DFT results

At the HSE06 ΔSCF on r2SCAN+rVV10 geometries level, an In atom (bonded to 2 C, and to F of the surface) of intact adsorbed InMe3 on AlN(0001) with 3/4 ML of F (1 ML = one per top-layer Al atom) (coverage 1.00 × 10¹⁴ cm⁻²) (remark: its lab check passed, but had no case like this; the slab has an unscreened polarization field; partly dissociated, with a bond stretched by over 18%; the slab's own field lowers the top's lines by roughly 0.55 eV against the substrate's; its calibration, in a metal, may not carry over; at best metastable, as a reacted form is lower; a bond of the surface opens) shows a binding energy Eb of the indium 3d5/2 level with respect to the vacuum level of the surface without adsorbates (calibrated to one measured line) of 452.28 eV.
At the DFT-r2SCAN level, an O atom (bonded to 2 In and 2 Zn; 2.52 Å from the defect) at an O vacancy (charge +2; the missing O was bonded to 2 In and 2 Zn; nearest metals In at 2.2 Å, Zn at 2.2 Å, In at 2.3 Å, Zn at 2.8 Å and Zn at 3.4 Å) in a-InZnO (In:Zn = 1:2) (remark: not checked against measurements; a learned potential made the glass; without the cell's charged background, about 0.2 eV higher per unit of positive charge; with the core hole its sign may differ) shows an initial-state O 1s core-level binding energy shift relative to the O average in the defect-free film of -0.09 eV and a change in the atom's initial-state O 1s binding energy on introducing the defect of -0.12 eV.
According to BEEF-vdW on rev-vdW-DF2 geometries, an ordered monolayer of the carboxylic acid C12H22O2 (R-COOH → RCOO* + H*, R = undec-10-enyl, H* on a surface anion) on bare TiO₂(110) in the rutile structure (Γ = 2.61 molecules nm⁻², 1/cell) (remark: this kind of calculation missed its lab check; sensitive to the slab's thickness; such changes were mostly too negative) has a work function change upon coating (vacuum level shift, no band bending) of -1.32 eV.
According to detailed balance with unit sticking on optB88-vdW//rev-vdW-DF2, Ir(C2H4)2Cp adsorbed on Ir(100) (remark: the same calculation in rev-vdW-DF2 missed its lab check on binding energies) has a desorption rate constant at 200 °C, log10(k/s⁻¹) of 1.2, a desorption rate constant at 300 °C, log10(k/s⁻¹) of 4.0 and a desorption rate constant at 400 °C, log10(k/s⁻¹) of 6.0.
At the r2SCAN+rVV10//rev-vdW-DF2 level, the reaction CH2NH* → CH2N* + H* on Al-terminated D023-ZrAl3(110) (remark: not checked against measurements) shows a reaction energy at infinite separation of the adsorbed species of -0.47 eV.
According to ωB97M-V/SMD//B3LYP-D4, H₂PO₄⁻ attack on a Si(OSiH₃)(OH)₂-OH cluster representing SiO₂ with Si–O bond rupture in aqueous medium (3 additional explicit water molecules, 1 M etchant, associative mechanism) (remark: this method missed its lab check; the change with temperature is unreliable) has an effective activation Gibbs energy at 80 °C (maximum rise above the lowest preceding minimum, reactants included) of 58.5 kJ/mol, a log10 of the per-bond transition state theory rate in s⁻¹ at 80 °C in 1 M etchant of 4.2, an effective activation Gibbs energy at 160 °C (maximum rise above the lowest preceding minimum, reactants included) of 75.2 kJ/mol and a log10 of the per-bond transition state theory rate in s⁻¹ at 160 °C in 1 M etchant of 3.9.
At the DFT-r2SCAN level, a Zn atom (bonded to 4 O; 2.98 Å from the defect) at interstitial H (charge -1; as a hydroxyl; nearest metals Ga at 2.4 Å, Ga at 2.6 Å, Ga at 2.9 Å, Zn at 3.0 Å and Ga at 3.1 Å) in a-GaZnO (Ga:Zn = 2:1) (remark: such values missed their lab check; a learned potential made the glass; metals trap two of the electrons) shows a C_Q(⁶⁷Zn) of 20.3 MHz and a quadrupolar asymmetry of 0.81.
According to r2SCAN molecular dynamics, one impact of a neutral 5 eV H atom on rearranged form of amorphous Si3N4 with F and NH (incident along the normal, on a line that passes 1.77 Å from H 0.7 Å above the top and 1.30 Å from N at the top, slab at 0 K, at the moment of the greatest force on the projectile) (remark: one trajectory, not a mean; a learned potential made the glass) has a force on the bombarding species of 9.0 eV/Å, an instantaneous distance of the projectile from the nearest silicon atom of 1.27 Å, a projectile depth below the topmost host atom (negative if above) of 0.37 Å and a kinetic energy carried by the projectile of 1.51 eV.
At the rev-vdW-DF2 level, the reaction SiH2I2* → SiHI2* + H* on Si-terminated tetragonal MoSi2(112) precovered with 2.4 (CH3)3CN per nm² (1.65 nm² cell) (remark: this method missed its lab check on clean surfaces' barriers; the barrier may be too low, as DFT didn't follow the whole path) shows an activation energy from the adsorbed reactant of 0.54 eV, a reverse activation energy relative to the separately adsorbed products of 1.55 eV and an apparent activation barrier, referenced to the gas-phase reactant of 0.12 eV.
At the rev-vdW-DF2 level, gaseous ZnC7H16O, the monomer of Zn4(OCH2tBu)4(Et)4 (from the crystal with space group P42/n, 2 formula units per primitive cell) shows a lowest harmonic wavenumber of 11 1/cm.
At the HSE06-D3(BJ)//r2SCAN+rVV10 level, the reaction Al* + PMe3(g) → Al(PMe3)* at a top Al atom (originally bonded to 6 F) on (011̄2) surface of α-AlF₃ at its hexacoordinate site (periodic surface cell, 1.92 nm² in area) (remark: not checked against measurements; a state may be metastable) shows a ligand uptake energy (negative = exothermic) of -1.81 eV.
At the DFT-r2SCAN level, vacancy-mediated migration of Pd in MoC [P6̄m2, #187] (occupying the C lattice site, associated with a missing C atom) shows a Bader charge on Pd in the most stable configuration of -0.52 e, a m_Pd, lowest-energy state of 0 μB, a ground-state relaxation volume of 11.5 Å^3, a shortest Pd-Mo distance in the lowest-energy state of 2.38 Å and a shortest Pd-C distance in the lowest-energy state of 2.40 Å.